r²SCAN predicts that the (101) surface of YRhIr in Imma (ending in half a plane of Ir over Y) has a tensile surface stress averaged over directions of 2.9 N/m.

r2SCAN+rVV10 gives the ordered Mg₀.₂₅Hg₀.₂₅Cd₀.₅S (001) surface in I4̄2m, No. 121 (terminated by a half-occupied layer of Cd over 2 S) a tensile surface stress averaged over directions of -0.1 N/m.

r²SCAN predicts that the (010) surface of Y2Ru4IrB4 in Fmmm (ending in half a plane of Y2Ir over 2 B) has a tensile surface stress averaged over directions of 0.5 N/m.

r²SCAN gives the (110) surface of Heusler Ru2MnGa in Fm-3m (ending in Ru2MnGa over Ru2MnGa) a tensile surface stress averaged over directions of 2.2 N/m.

r²SCAN predicts that the CrV₂S₄ (201̄) surface in C2/m, No. 12 (terminated by S over VS) has a tensile surface stress averaged over directions of 1.2 N/m.

r²SCAN gives the Sc₄S₃ (201) surface in Cmmm, No. 65 (terminated by Sc₄S₃ over Sc₄S₃) a tensile surface stress averaged over directions of 1.6 N/m.

r²SCAN gives the CaAuGa (001) surface in Pnma, No. 62 (terminated by Ca over Au) a tensile surface stress averaged over directions of 0.9 N/m.

r²SCAN predicts that the MgBe₂Se₃ (010) surface in Cc, No. 9 (terminated by MgBeSe over Se) has a tensile surface stress averaged over directions of 0.2 N/m.

r²SCAN predicts that the V₆SiSb (110) surface in Pm3̄, No. 200 (terminated by a half-occupied layer of V over V) has a tensile surface stress averaged over directions of 0.6 N/m.

r2SCAN+rVV10 predicts that the PrAuSb₂ (112) surface in P4/nmm, No. 129 (terminated by Sb over Pr₂Au₂Sb₂) has a tensile surface stress averaged over directions of 1.4 N/m.

r2SCAN+rVV10 predicts that the (021) surface of AsTeS3 in P21/c (ending in S over S and As2S) has a tensile surface stress averaged over directions of 0.4 N/m.

r²SCAN gives the (110) surface of LaSiAs3 in Pna21 (ending in La over LaAs) a tensile surface stress averaged over directions of 0.8 N/m.

r2SCAN+rVV10 gives the CsCdAuS₂ (241) surface in Cmme, No. 67 (terminated by S over Cs) a tensile surface stress averaged over directions of 0.4 N/m.

r²SCAN predicts that the (010) surface of Ca4MgS5 in Immm (ending in Ca4MgS5 over Ca4MgS5) has a tensile surface stress averaged over directions of 1.1 N/m.

r²SCAN predicts that the (101) surface of Sc6Ga2CO in P4/mmm (ending in half a plane of Sc2O over ScGa) has a tensile surface stress averaged over directions of 0.8 N/m.

r²SCAN gives the SrGe₂B₂O₈ (100) surface in Pnma, No. 62 (terminated by O (out of 3 O) over 2 B, 2 O (out of 3 O) and 2 O) a tensile surface stress averaged over directions of 0.2 N/m.

r²SCAN gives the (112) face of NaReO₄ (sodium perrhenate) in I4₁/a, No. 88 (terminated by O over O, O and O) a tensile surface stress averaged over directions of 0.3 N/m.

r²SCAN predicts that the Y₃Ag₂Zn₉ (011) surface in Immm, No. 71 (terminated by a half-occupied layer of Zn over Zn and YAgZn) has a tensile surface stress averaged over directions of 0.8 N/m.

r²SCAN predicts that the PuCo₂Si₂ (103) surface in I4/mmm, No. 139 (terminated by Co over Si) has a tensile surface stress averaged over directions of -0.8 N/m.

r²SCAN predicts that the Cu₂ZnGeTeS₃ (010) surface in Cm, No. 8 (terminated by S over Cu) has a tensile surface stress averaged over directions of 0.1 N/m.

r²SCAN predicts that the (100) surface of C15 LaRh2 in Fd-3m (ending in half a plane of La over 2 Rh) has a tensile surface stress averaged over directions of 2.0 N/m.

r²SCAN predicts that the (001) surface of YCuP2 in P4/nmm (ending in half a plane of P over Y) has a tensile surface stress averaged over directions of -0.1 N/m.

r²SCAN gives the Pd₂Sn (101) surface in Pnma, No. 62 (terminated by Pd over Sn and 2 Pd) a tensile surface stress averaged over directions of 1.5 N/m.

r²SCAN predicts that the (001) surface of ScC in Pnma (ending in Sc over 2 C, Sc and Sc) has a tensile surface stress averaged over directions of 0.1 N/m.